| Crystal | Space group | System | Theory | Remark | Result |
|---|---|---|---|---|---|
| the hcp Ru(0001) / about 10 Å of melt-quenched TaN / fcc Cu(111) junction | - | the lowest in energy of 3 small samples, listed from the bottom up, matched at 12:13 surface cells, strained by up to 1.4%, each crystal's close-packed rows turned from the last one's by 16° | DFT (r2SCAN) | a learned potential made the glass | mean net Bader charge on interlayer Ta 1.82 e; mean net Bader charge on interlayer N -1.68 e |
| inward diffusion of N at the W(110) surface | - | 1.8 N atoms/nm², from its most stable site on the surface to that up to 2.15 Å deep | BEEF-vdW on rescaled rev-vdW-DF2 geometries | - | overall activation barrier Ea (not ZPE-corrected) 2.81 eV |
| bare Ru(0001) | - | band of the rock of CH3 bonded to O (mixed with the up-and-down vibration of H bonded to three Ru; 2 modes per cell) at the reacting site before the step OMe* + H* → MeOH (earlier: MeOH dissociates at a bond to H), 1.0 nm² cell | DFT-PBEsol | not checked against measurements | infrared intensity I⊥ (per cell, field perpendicular to the surface plane) 0.2 km/mol |
| Cu2O(100) with 5.6 bridging OH per nm² (a model of copper's native oxide), carrying the product of O-H* + RuO4 → O-RuO3(OH)* | - | reaction RuO3(OH)* + H2 → (RuO3(OH)·H2)* (with its H-H bond parted), 1.43 nm² cell | r2SCAN+rVV10 | the precursor's own reaction is doubtful | H-O distance at the transition state (a bond that the reaction forms, shorter of two) 1.45 Å; H-O distance at the transition state (a bond that the reaction forms, longer of two) 1.67 Å; interatomic H–H distance at the TS for a bond that breaks 0.85 Å; lower limit on the imaginary-mode wavenumber at the TS 874 cm⁻¹; ZPE(TS) − ZPE(separated reactants) 0.08 eV |
| amorphous Si2N2O functionalized with NH2 at 1.7/nm², OH at 3.4/nm² and NH at 3.4/nm² | - | reaction O-H* + MoCl5 → O-MoCl4* + HCl, 1.18 nm² cell | optB88-vdW//r2SCAN+rVV10 | r2SCAN+rVV10 missed its lab check on barriers; includes a surface proton's move; its edge-sharing tetrahedra may be unusually reactive; one patch of a glass that a learned potential made; the products lie above the transition state; the saddle may be that of another motion; the slab has a lower form | activation barrier relative to the adsorbed state 0.51 eV |
| neutral Ar atom interacting with a neutral Zn atom in vacuum | - | lowest electronic state found, spin-unrestricted | scalar-relativistic r2SCAN | - | N↑ − N↓ at 0.5 Å separation 2; N↑ − N↓ at 0.6 Å separation 2; N↑ − N↓ at 0.7 Å separation 0.00; N↑ − N↓ at 0.8 Å separation 0.00; N↑ − N↓ at 0.9 Å separation 0.00; N↑ − N↓ at 1 Å separation 0.00 |
| amorphous indium gallium zinc oxide with an atomic ratio of In:Ga:Zn = 1:3:6 | - | Zn atom (bonded to 4 O; 3.10 Å from the defect) at interstitial H (charge -1; as a hydroxyl; nearest metals Zn at 2.5 Å, Zn at 2.6 Å, In at 2.7 Å, Ga at 3.0 Å and Zn at 3.0 Å) | DFT (r2SCAN) | not checked against measurements; a learned potential made the glass; it may ionize in a larger cell; metals trap two of the electrons, and in HSE06 such forms are almost never as stable as charge +1; includes a lasting rearrangement of the glass; without the cell's charged background, about 0.2 eV higher per unit of positive charge; with the core hole its sign may differ | Zn 1s binding energy shift in the initial-state approximation, relative to the Zn mean in the pristine film -0.01 eV; initial-state chemical shift of the Zn 1s XPS binding energy from the same atom's defect-free value -0.04 eV |
| Si(100)-(2×1) with two H per dimer, one on each dimer atom | - | reaction Si-H* + Ru(PhEt)(Et-chd) → Si-Ru(Et-chd)(PhEt·H)* (Ru(PhEt)(Et-chd) = (1-ethyl-1,4-cyclohexadiene)(ethylbenzene)ruthenium), 1.18 nm² cell | rev-vdW-DF2//r2SCAN+rVV10 | not checked against measurements; the path runs on past a lower product | ΔEr for forming the adsorbed products from the non-interacting reactants 0.16 eV |
| pseudomorphic Rh overlayer on Pt(110) | - | 2 monolayers | r2SCAN+rVV10 | the slab's magnetism may be an artefact | WF 4.61 eV; shortest interfacial bond length to substrate Pt 2.80 Å; q_Bader per atom (first layer) 0.11 e; magnitude of the Hirshfeld spin moment per top-layer atom 1.34 μ_B; first moment of the top layer's d-projected DOS relative to EF -1.76 eV |
| bare Mo(110) | - | Ga atom (in C4H10Ga; bonded to 2 C, and to 4 Mo of the surface) of reacted GaEt3 (split into C4H10Ga (on Mo) and C2H5 (on Mo)), coverage 0.89 per nm² | RPBE ΔSCF on r2SCAN+rVV10 geometries | its lab check passed, but had no case like this; its calibration, in a metal, may not carry over; other products may be lower | BE(Ga 2p3/2) relative to the Fermi edge with single-line experimental calibration 1116.02 eV |
| HfZrO4 | Pc | aluminum incorporated on the zirconium sublattice (Al_Zr), polar orthorhombic phase, Hf and Zr in alternate (001) planes, charge 0, spin 1/2, about C1 symmetry, nucleus: Hf with 7 O at 2.01 to 2.35 Å, 2.35 Å from the atom with the most spin | PBEsol on HSE06 geometries | a lower, rearranged state exists | net unpaired spin inside the atomic Voronoi polyhedron -0.006 electrons |
| wurtzite ZnO | P63mc | Cu on Zn's site next to a vacancy of Zn, charge +1, spin 2, about C1 symmetry, nucleus: O with 1 Cu at 1.90 Å and 3 Zn at 2.01 to 2.03 Å, 1.9 Å from the atom with the most spin, mean of 2 alike | PBEsol on HSE06 geometries | the ground state is unsure; sensitive to the k-mesh | isotropic ¹⁷O HFCC -6.47 MHz; ¹⁷O anisotropic HFCC A_aniso (A∥ = A_iso + 2A_aniso) -4.94 MHz; ¹⁷O CQ -2.05 MHz; net unpaired spin inside the atomic Voronoi polyhedron 0.184 electrons |
| amorphous indium gallium zinc oxide with an atomic ratio of In:Ga:Zn = 3:1:1 | - | O atom (bonded to 1 In and 2 Ga; 3.27 Å from the defect) at an O vacancy holding one H (charge -1; as H on metal; the missing O was bonded to 3 In and 1 Ga; nearest metals Ga at 1.4 Å, In at 2.0 Å, In at 2.5 Å, In at 3.6 Å and Ga at 3.9 Å) | DFT (r2SCAN) | such values missed their lab check; a learned potential made the glass; metals trap two of the electrons, and in HSE06 such forms are almost never as stable as charge +1 | oxygen-17 quadrupolar coupling C_Q 6.11 MHz; EFG tensor asymmetry 0.29 |
| amorphous indium gallium zinc oxide with an atomic ratio of In:Ga:Zn = 1:2:1 | - | In atom (bonded to 6 O; 3.78 Å from the defect) at an O vacancy holding one H (charge -1; as H on metal; the missing O was bonded to 3 In and 1 Ga; nearest metals Ga at 2.3 Å, In at 2.3 Å, In at 2.4 Å, In at 2.5 Å and Zn at 3.1 Å) | DFT (r2SCAN) | not checked against measurements; a learned potential made the glass; it may ionize in a larger cell; metals trap two of the electrons, and in HSE06 such forms are almost never as stable as charge +1; includes a lasting rearrangement of the glass; without the cell's charged background, about 0.2 eV higher per unit of positive charge; with the core hole its sign may differ | In 1s binding energy shift in the initial-state approximation, relative to the In mean in the pristine film 0.12 eV; initial-state chemical shift of the In 1s XPS binding energy from the same atom's defect-free value 0.43 eV |
| amorphous-phase Ga2O3 | - | O atom (neighbours Ga at 1.84 Å (which has 4 O), Ga at 1.90 Å (5 O), Ga at 1.91 Å (3 O); 3.06 Å from the defect) at an O vacancy (charge 0; the missing O was bonded to 3 Ga; nearest metals Ga at 1.5 Å, Ga at 1.7 Å, Ga at 2.2 Å, Ga at 3.3 Å and Ga at 3.5 Å) | HSE06 on r2SCAN geometries | such values missed their lab check; a learned potential made the glass | oxygen-17 quadrupolar coupling C_Q 5.81 MHz; EFG tensor asymmetry 0.21 |
| neutral Si atom interacting with a neutral Re atom in vacuum | - | lowest electronic state found, classical scattering by the repulsive part of the potential, by centre-of-mass energy | scalar-relativistic MP2 | not checked against measurements; less sure, as one determinant describes the pair poorly | σm at 100 eV 3.93 Å²; σm at 300 eV 2.43 Å² |
| 3C-GaP | - | nickel at an interstitial site (Ni_i) | hybrid DFT (HSE06) | a lower state may be missing; this method missed its lab check on levels | full width at half maximum of the emission band at room temperature for electron capture at charge +1 0.25 eV |
| initially bare amorphous InGaZnO4, after adsorbing 3.4 HBr per nm² | - | 1.16 nm² cell | r2SCAN+rVV10 | a rebuilt layer, which a real surface needn't reach; one patch of a glass that a learned potential made | average Bader charge on added Br atoms coordinated to 1 Ga -0.54 e; mean Br-Ga bond length for added Br bonded to 1 Ga 2.288 Å |
| otherwise hydrogen-terminated Ge(001) 2x1 surface | - | reaction SbH3(g) → SbH2* + H* (dissociative adsorption) at the two atoms of one dimer (bare Ge and bare Ge), 2.56 nm² cell | transition-state theory on rev-vdW-DF2//r2SCAN+rVV10 | r2SCAN+rVV10 missed its lab check on barriers | base-10 logarithm of the per-site rate (s⁻¹, per free site) of barrier crossing from the gas at 1 Torr and 300 °C 2.9; base-10 logarithm of the per-site rate (s⁻¹, per free site) of barrier crossing from the gas at 1 Torr and 400 °C 2.8; base-10 logarithm of the per-site rate (s⁻¹, per free site) of barrier crossing from the gas at 1 Torr and 500 °C 2.7; log10[k(300 °C)/s⁻¹], starting from the adsorbed state 8.4; log10[k(400 °C)/s⁻¹], starting from the adsorbed state 8.9; log10[k(500 °C)/s⁻¹], starting from the adsorbed state 9.3 |
| AlCl/NiAl(110) with mixed Al/Ni termination | - | - | rev-vdW-DF2 | - | change in zero-point energy upon adsorption 0.04 eV; total net Bader charge summed over the adsorbate atoms 0.67 e; adsorption-induced work function change at a coverage of one adsorbate per 0.94 nm² 0.29 eV; maximum harmonic vibrational wavenumber of the adsorbate 558 cm⁻¹ |
| an isolated pair of neutral Cr and Ba atoms | - | lowest electronic state found, relative to the separate atoms | scalar-relativistic MP2 | not checked against measurements | interaction energy ΔE_int at 2 Å 3.231 eV; interaction energy ΔE_int at 2.2 Å 2.191 eV; interaction energy ΔE_int at 2.4 Å 1.189 eV; interaction energy ΔE_int at 2.6 Å 0.489 eV; interaction energy ΔE_int at 2.8 Å 0.053 eV |
| SiH(CH3)3 adsorbed on Co(0001) | - | - | rev-vdW-DF2 | some starts fell apart, so it may be short-lived | length of the C–Si bond in the adsorbed state 1.88 Å; length of the Si–H bond in the adsorbed state 1.50 Å |
| zinc-blende BP | - | zirconium incorporated on the boron sublattice (Zr_B) | r2SCAN with HSE06 band edges | unreliable, as a larger cell changes the relaxation energy greatly; this method missed its lab check on levels | mean phonon energy Eph for capture of a hole by the 0 charge state 25 meV |
| zinc blende AlN with Sc on 41.7% of the cation sites | - | stress-free, one quasi-random Al28Sc20N48 cell | HSE06 on r2SCAN+rVV10 geometries | this method missed its lab check | theoretical band gap (counting any defect levels) 3.94 eV |